Simulation summary

1. Sc8Ru2Al [Cm]: LDA density of states within about 0.4 eV of the Fermi level 0.927 states/eV per atom
2. WFePd6 [P4/mmm, #123], neutral Pd_Fe, 32 atoms per supercell: HSE12s density of states within about 0.4 eV of the Fermi level 0.268 states/eV per atom, spin polarisation near the Fermi level 8.48 %, net spin moment of the cell 14.39 μB, largest spin moment on one atom 3.813 μB
3. MoPd9Ag2 [P4/mmm, #123], Au_Pd (site 1 of 4), 1 out of 18: vdW-DF3-opt1 density of states within about 0.4 eV of the Fermi level 1.002 states/eV per atom
4. LaScNi4 [F-43m, #216]: r2SCAN density of states within about 0.4 eV of the Fermi level 0.659 states/eV per atom